GeSb2SeTe3, isolated sheet, uniaxial strain εxx = +0.5%, x ∥ shortest lattice vector
functional: LDA
remark: doubtful: the gap is so narrow that the bands may be inverted
electron band mass: 0.10 m0

GeSi3O8 (space group C2), -0.8% uniaxial strain along [100]
functional: PBEsol
electron band mass: 0.60 m0

tetragonal γ-LiAlO2, -0.5% (001) biaxial strain
functional: PBEsol
electron band mass: 0.48 m0

RbLiTaNbO6 (space group R3m)
functional: r²SCAN
electron band mass: 0.87 m0

smithsonite (ZnCO3) (space group R-3c), at 10 GPa
functional: optB88-vdW
electron band mass: 0.74 m0

Na5Cl3Br2 (space group Immm), cell parameters taken from Ag5Cl3Br2
functional: PBE
electron band mass: 0.35 m0

HfVO4 (space group Pmn21)
functional: SCAN
electron band mass: 2.75 m0

Li2TaNbO6 (space group R3)
functional: optB88-vdW
remark: doubtful
electron band mass: 1.37 m0

MoWS2Se2 (space group P-6m2)
functional: LDA
electron band mass: 0.48 m0

Na2YAuCl6 (space group Fm-3m)
functional: optB88-vdW
electron band mass: 0.39 m0

Ba2ZrPbO6 (space group P4/mmm)
functional: PBE
electron band mass: 0.29 m0

Sn2LaTaO6 (space group Pmm2)
functional: PBE
electron band mass: 0.39 m0